According to r2SCAN+rVV10, Ge4Se3S (P-1) has a shear modulus of 21 GPa and a Young's modulus E of 51 GPa.
At the r²SCAN level, Sb2O(SO4)2 (P41212) shows a shear modulus of 17 GPa and a Young's modulus E of 39 GPa.
At the r²SCAN level, TlAgPa2N4 (P-3m1) shows a shear modulus of 39 GPa and a Young's modulus E of 105 GPa.
According to r²SCAN, cubic yttrium oxyfluoride (F-43m) has a shear modulus of 74 GPa and a Young's modulus E of 192 GPa.
At the r2SCAN+D4 level, ullmannite-type IrSbS shows a shear modulus of 99 GPa and a Young's modulus E of 246 GPa.
At the r2SCAN+rVV10 level, CdSi7P2 (I-4m2) shows a shear modulus of 53 GPa and a Young's modulus E of 134 GPa.
At the r²SCAN level, Ta2NbB2 (P4/mbm) shows a shear modulus of 192 GPa and a Young's modulus E of 464 GPa.
According to r²SCAN, Ba2InTaS6 (P21/c) has a shear modulus of 28 GPa and a Young's modulus E of 73 GPa.